Calculated properties

At the r2SCAN level, an O atom (bonded to 3 In and 1 Zn; 2.88 Å from the defect) at an O vacancy holding one H (charge -1; as H on metal; the missing O was bonded to 3 In and 1 Ga; nearest metals Ga at 2.0 Å, In at 2.2 Å, In at 2.3 Å, In at 2.7 Å and In at 3.0 Å) in InGaZnO₄ in a low-density amorphous state at 5.53 g/cm³ (remark: such values missed their lab check; a learned potential made the glass; metals trap two of the electrons, and in HSE06 such forms are almost never as stable as charge +1) shows a C_Q(¹⁷O) of 1.46 MHz and a quadrupolar asymmetry of 0.67.